Calculated properties

At the r²SCAN level, ZnBe₃₁O₃₂ (P-4m2) shows a magnetization M of 0.00 μB/atom.
According to r2SCAN+rVV10, ZnHfO3 (R-3c) has a magnetization M of 0.00 μB/atom.
At the r2SCAN+rVV10 level, Ba2GeAs4 (I-42d) shows a magnetization M of 0.00 μB/atom.
At the r²SCAN level, Tl2In4GeSe8 (P21) shows a magnetization M of 0.00 μB/atom.
At the r²SCAN level, WRe (P4/nmm) shows a magnetization M of 0.00 μB/atom.
According to r²SCAN, Be₁₂SiB₆ (P1) has a magnetization M of 0.00 μB/atom.
According to r²SCAN, Li₂Zr₂Rh₂TlSb (P-4m2) has a magnetization M of 0.00 μB/atom.
At the r²SCAN level, Sm₃Si₆N₁₁ (P4bm) (remark: 4f moments left out) shows a magnetization M of 0.00 μB/atom.
According to r²SCAN, Hf2TiGeO8 (I-42m) has a magnetization M of 0.00 μB/atom.
According to r²SCAN, MgCu2Ga (P63/mmc) has a magnetization M of 0.00 μB/atom.
At the r²SCAN level, CuCo₄InSe₈ (F-43m) shows a magnetization M of 0.00 μB/atom.
According to HSE, Ge₃P₅ (C2/m) has a magnetization M of 0.00 μB/atom.
At the r2SCAN+rVV10 level, Sc₃Zr₂ (Cmcm) (remark: the magnetic order is undecided) shows a magnetization M of 0.10 μB/atom.
At the r²SCAN level, Sr2Ge (Fm-3m) shows a magnetization M of 0.00 μB/atom.
At the r²SCAN level, Cu2CdSiTe4 (I-4) shows a magnetization M of 0.00 μB/atom.
At the r2SCAN+rVV10 level, Hf₁₀CuGa₂Sb₅ (Cm) shows a magnetization M of 0.00 μB/atom.
According to r²SCAN, NiPdO₃ (R-3) has a magnetization M of 0.00 μB/atom.
According to r²SCAN, MoAlSi (P3₂12) has a magnetization M of 0.00 μB/atom.
According to r²SCAN, ZrWRe2N6 (Amm2) has a magnetization M of 0.00 μB/atom.
At the r2SCAN+rVV10 level, MgInTeI (R3m) shows a magnetization M of 0.00 μB/atom.
At the HSE06+D3 level, InSeCl (Pnnm) shows a magnetization M of 0.00 μB/atom.
At the r2SCAN+U level, KTiO₂ (I-42d) shows a magnetization M of 0.00 μB/atom.
At the r2SCAN+rVV10 level, Nb2O3F3 (Cm) shows a magnetization M of 0.00 μB/atom.
At the r²SCAN level, Sn₂OIF (Ccc2) shows a magnetization M of 0.00 μB/atom.